Simulation summary

Task: estimate the r2SCAN result for the (Si(Ga)–Zn(Ga)) defect complex in β-Ga2O3 (charge 0, at a 4-fold site of Ga, C1 symmetry, local vibrational mode: the highest of 4, mainly a stretch of O-Si) (remark: its lab check passed, but had no case like this).
Answer: harmonic vibrational frequency shift on substituting ³⁰Si for the defect's ²⁸Si -11.8 cm⁻¹ and Δω_harm (¹⁶O → ¹⁸O at an O site 1.62 Å from the defect Si) -27.7 cm⁻¹

Task: estimate the r2SCAN+rVV10//rev-vdW-DF2 result for the reaction Al(CH3CH(CH2)CH3)3* → Al(CH3CH(CH2)CH3)2* + CH3CH(CH2)CH3* on Al-terminated RuAl(100) precovered with 6.2 CO per nm² (1.61 nm² cell) (remark: the same calculation in rev-vdW-DF2 missed its lab check on clean surfaces' barriers; the layer rearranges into a higher form than its reference, and a lower one may exist; an adsorbed state may be short-lived; the barrier may be far too high, as the path may not begin at the reactant's lowest pose; only an estimate, as no saddle converged).
Answer: activation barrier relative to the adsorbed reactant 1.35 eV

Task: estimate the HSE06 result for interstitial O near the interfaces of the HfO2/SiO2 stack on Si(110) (3.5 Å into the amorphous HfO2 from interface 3, the second interface of SiO2 with HfO2, bonded to 1 Hf + 1 Si at charge 0, bonded to 2 Hf + 1 Si at charge -2, Fermi level at the VBM of Si, against O2 molecules) (remark: one site in one model; the defect moves or rebonds away from this site; not checked against measurements).
Answer: ΔH_f (q = 0) 0.56 eV

Q: What does LAK ΔSCF on r2SCAN geometries give for an O atom (of a hydroxyl; neighbours Zn at 1.94 Å (which has 4 O), Zn at 2.08 Å (4 O); H at 0.971 Å; 0.97 Å from the defect) at an O vacancy holding two H (charge +2; as one H on metal and a hydroxyl; the missing O was bonded to 4 In; nearest metals In at 2.2 Å, In at 2.2 Å, In at 2.5 Å, Zn at 3.0 Å and In at 3.1 Å) in amorphous In-Ga-Zn oxide (In:Ga:Zn = 2:1:3) (remark: a learned potential made the glass; includes a lasting rearrangement of the glass; without the cell's charged background, about 0.2 eV higher per unit of positive charge)?
A: The core-electron binding energy shift ΔCEBE of O 1s from the O mean in the defect-free film is 1.34 eV.

Q: What does LDA give for perovskite SrZrO3 with 2 In for Zr and 1 O vacancy in 8 formula units (lowest arrangement found, stress-free, space group Pm, pseudocubic axes a ≤ b ≤ c) (remark: the same calculation in r2SCAN+rVV10 missed its lab check)?
A: The soft phonon frequency for polarization along a is 107 cm⁻¹, the frequency of the soft mode polarized along b is 224 cm⁻¹, the ω_soft (E ∥ c) is 235 cm⁻¹, the soft-mode fraction of the ionic dielectric constant along a is 0.16, the relative weight of the soft mode in the phonon part of the permittivity (E ∥ b) is 0.26 and the relative weight of the soft mode in the phonon part of the permittivity (E ∥ c) is 0.13.

Task: estimate the r2SCAN+rVV10//rev-vdW-DF2 result for Si3H8 on Si-terminated Mo3Si(110) with 3.7 preadsorbed N(CH3)2 per nm² (1.35 nm² surface supercell) (remark: the same calculation in rev-vdW-DF2 missed its lab check on clean surfaces; the layer rearranges into a higher form than its reference, and a lower one may exist; an adsorbate has partly split; the search may have missed a lower arrangement of the layer).
Answer: chemisorption or physisorption energy (negative if bound) -1.76 eV

Task: estimate the r2SCAN result for the Cl(O) defect in monoclinic ZrO2 (O site with 3 Zr ligands, mean bond length 2.09 Å, net spin moment 0 μB when the charge is +3 and 1 μB when it is +2, metastable geometry at charge +2) (remark: it has rearranged away from the named sites; the same atoms are lower as another defect; one charge is never the lowest (negative U); one charge would lose its carrier to a band; this method missed its lab check).
Answer: E(+3/+2) - E_VBM -0.12 eV and E_CBM - E(+3/+2) 4.27 eV

Task: estimate the optB86b-vdW on r2SCAN geometries result for Cr in solid solution in TiAl3 (I4/mmm) (Δμ_i ≤ 0 and vacancy E_f ≥ 0 as the only bounds on the rich limits, no limits from other compounds) (remark: the same calculation in r2SCAN missed its lab check; this route is in doubt).
Answer: activation energy for Al-vacancy-mediated diffusion at equilibrium under Ti-rich conditions, referenced to the most stable site 2.54 eV and Al-rich equilibrium activation enthalpy of diffusion via V_Al, with its most stable site as the zero of energy 5.05 eV

Task: estimate the HSE06 on r2SCAN geometries (VASP) result for N on Ge's site at the intrinsic stacking fault on (111) in Ge (Fd-3m) (charge +1) (remark: not checked against measurements).
Answer: E_seg at the site nearest the fault plane, negative for binding -0.026 eV and E_seg at the near-fault site favoured by r2SCAN but not by this method, negative for binding -0.019 eV

Q: What does r2SCAN give for an O atom (neighbours Zn at 1.93 Å (which has 4 O), Zn at 1.94 Å (4 O), Zn at 1.94 Å (4 O), In at 2.26 Å (6 O)) in amorphous In-Zn oxide (In:Zn = 1:3) (defect-free, quenched sample 5) (remark: not checked against measurements; a learned potential made the glass)?
A: The initial-state O 1s core-level binding energy shift relative to the O average in the defect-free film is -0.26 eV.

Task: estimate the HSE06 ΔSCF on r2SCAN+rVV10 geometries result for a surface O atom (bonded to H and Zn, and to Hf of the adsorbate; donating an H bond to O; level with the adsorbate-free surface's top heavy atom) beside reacted Hf(NMe2)4 (turned into C8H25HfN4 (with H from the slab, on O)) on ZnO(10-10) (wurtzite), hydroxylated, with 3.0 terminal OH/nm², 3.0 bridging OH/nm² and 3.0 H2O/nm² (adsorbate coverage of 0.75 per nm²) (remark: its lab check passed, but had no case like this; other products may be lower).
Answer: E_B(O 1s) (adsorbate-free surface E_vac = 0, calibrated to one experimental line) 535.99 eV and O 1s relative binding energy (substrate line set to zero) 1.04 eV

Task: estimate the r2SCAN+rVV10 result for a freestanding (111)-oriented monoclinic Hf0.5Zr0.5O2 (P21/c) thin film with a thickness of 5 cation layers (alternating planes of hafnium and zirconium, uptake of 3 HCl per 49 Å² cell on each face) (remark: not checked against measurements).
Answer: E_surf (mean of both faces, relative to the crystal and free HCl at 0 K) 0.1 J/m^2 and E − E_ref (ref.: bulk monoclinic P21/c with isolated HCl at 0 K) 19.5 meV per cation

Task: estimate the self-consistent HSE06 on r2SCAN+rVV10 geometries result for a shorted capacitor of polar (Pca21) Hf0.5Zr0.5O2 (001) between W-ended WN(0001) electrodes (8 cation planes thick, ordered alloy, NiAs-type WN strained to fit the film, abrupt single-domain model, polarization counted from cubic fluorite) (remark: not checked against measurements; the electrode is strained by up to 7.2%; sensitive to spin; a hybrid is unreliable in the metal).
Answer: internal electric field along the film normal (positive along the polarization) 1.2 MV/cm

Task: estimate the r2SCAN result for Ga at the Cu(111)/TaN(0001) coincidence interface with N-terminated WC-type TaN (0.66 nm² of interface per solute atom, surface cell ratio 4:3, relative rotation 30°, residual TaN strain -0.6% / -0.6%) (remark: not checked against measurements; an idealized interface, with no sites tried inside the TaN).
Answer: lowest segregation energy, referenced to a substitutional site in bulk Cu (negative values favour segregation) -0.04 eV

Q: What does r2SCAN give for H interstitial at the P-core Lomer dislocation in GaP (F-43m) (Burgers vector 1/2⟨110⟩, line along ⟨110⟩, glide plane (001), core structure: 5/7 ring, one defect per 15.4 Å of line) (remark: not checked against measurements; the crystal between the cell's cores is strongly sheared)?
A: The ε(+1/-1) − E_VBM in the bulk is 1.03 eV.

Task: estimate the TASK result for a Ge vacancy near the Ge/Si(001) interface with the Ge pseudomorphic (3.6 Å from interface 1 into the Ge, bonded to 4 Ge atoms) (remark: one site in one model; shallow levels aren't counted).
Answer: charge state of lowest formation energy with E_F at the germanium valence band edge -1 e and thermodynamically stable charge state for E_F at the Ge CBM -2 e